Simulation summary

## MgVI4 (P2/m, no. 10), nanosheet, 1-layer
HISS results
average electron effective mass: 0.33 mₑ

## BeZnTe2 (P3m1)
r2SCAN meta-GGA results
average electron effective mass: 0.36 mₑ